Computed values

formula, symmetry, functional, result
triclinic Dy12Ge5S28, "P1, No. 1", HSE06 hybrid DFT, formation energy from the elements -1.7 eV atom⁻¹
cubic Fe2CrAl, "F-43m, No. 216", "r2SCAN, with independent particles", film k at 193 nm 2.01; refractive index n of the film at 193 nm 1.98
NaMnO2, Pmmn, Boltzmann equation in r2SCAN+U, "relative contribution of phonon coherences to the lattice thermal conductivity at 300 K (BTE, r2SCAN+U) 3.00 %; average phonon linewidth-to-frequency ratio at 300 K from the Boltzmann transport equation with r2SCAN+U 2.40 %"
triclinic Na4NiO4, "P-1, No. 2", r2SCAN+U, r2SCAN+U full-QHA orientation-averaged linear expansion coefficient αL(300 K) 22.4 ppm/K; percentage of the positive CTE contribution offset by negative-Grüneisen modes at 300 K (r2SCAN+U) 0.00 %